Simulation summary

r2SCAN run on Mo4CH2 (Pbam) finished: bulk modulus B = 284 GPa
r2SCAN run on PtSi₃ (platinum silicide) (Im3̄, cubic) finished: formation energy from the elements = -0.1 eV/atom
r2SCAN run on As4TeO13 (Imma) finished: net magnetic moment μ = 0.0 Bohr magnetons per atom
r2SCAN run on phosphoryl nitride (PON) (P6̄, hexagonal) finished: electronic part of the relative permittivity at the r²SCAN level = 2.74
r2SCAN run on CaSnN₂ (calcium tin nitride) (R3̄m, rhombohedral) finished: bulk modulus B = 158 GPa
r2SCAN run on K₅Hf₃Ti₄Te₁₄ (potassium hafnium titanium telluride) (P3̄m1, trigonal) finished: ρ = 5.54 g cm⁻³, signed distance to the hull of all other phases (positive above) = 36 meV/atom, atomisation energy per atom = 3.87 eV/atom, DOS at the Fermi level = 0.37 per eV per atom
r2SCAN run on BaNi intermetallic (P6₃/mmc, hexagonal) finished: cell volume per atom = 33 Å³/atom
r2SCAN+U run on W₃CrFe₃Ba₃O₁₈ (P3, trigonal) finished: modulus of elasticity in shear = 54 GPa, Young's modulus (Y) = 141 GPa
vdW-DF3-opt2 run on BiSb₂Te₄ (R3̄m, rhombohedral) finished: ρ = 6.98 g cm⁻³, signed distance to the hull of all other phases (positive above) = 55 meV/atom, DOS at the Fermi level = 0.49 per eV per atom
r2SCAN+rVV10 run on As₄Te₄(100) (P2₁/c, monoclinic) finished: surface formation energy = 0.2 J m-2
r2SCAN run on copper sesquioxide (Cu₂O₃) (Cmmm, orthorhombic) finished: net magnetic moment μ = 0.3 Bohr magnetons per atom
r2SCAN run on Tc₃Mn₄Os intermetallic (Pm, monoclinic) finished: bulk modulus B = 185 GPa
r2SCAN+rVV10 run on V3PdSb3 (P3) finished: formation energy from the elements = -0.2 eV/atom
r2SCAN run on CaAlO2 (P-1) (remark: the magnetic order is undecided) finished: net magnetic moment μ = 0.0 Bohr magnetons per atom
r2SCAN+rVV10 run on Mg2Ga2PN5 (P21) finished: ρ = 4.35 g cm⁻³, signed distance to the hull of all other phases (positive above) = 19 meV/atom, atomisation energy per atom = 4.69 eV/atom
r2SCAN run on GaIr₂Fe₂Ti₂Ge (P4̄m2, tetragonal) finished: bulk modulus B = 188 GPa